HSE06 hybrid DFT run on interstitial O near the interface of amorphous Al2O3 on amorphous SiO2, 2.0 Å into the amorphous Al2O3 from interface 1, bonded to 1 Al + 1 O at charge +1, bonded to 3 Al at charge -2 (remark: one site in one model; a metastable level; includes a wider rearrangement of the stack; not converged with the cell's size; its depth differs with its charge; this method missed its lab check; includes rebonding) finished: charge transition level above the a-Al2O3 VBM for -1 → -2, at the fixed geometry of the initial charge state = 3.38 eV, Franck-Condon relaxation energy in charge state -2 after the vertical transition from -1 = 1.90 eV, charge transition level above the a-Al2O3 VBM for -2 → -1, at the fixed geometry of the initial charge state = 0.17 eV, Franck-Condon relaxation energy in charge state -1 after the vertical transition from -2 = 1.30 eV, mass-weighted displacement ΔQ between charge states -1 and -2 = 3.7 amu^½ Å